Computed values

Task: estimate the r2SCAN+rVV10 result for a Se vacancy with added H near the interface of amorphous HfO2 on monolayer WSe2 (1.6 Å from interface 1 in monolayer WSe2) (remark: one site in one model; one charge is only metastable; the same calculation in HSE06 missed its lab check).
Answer: CTL (-1/-2) referenced to the VBM of single-layer WSe2 1.58 eV and CTL (-2/-3) referenced to the VBM of single-layer WSe2 1.98 eV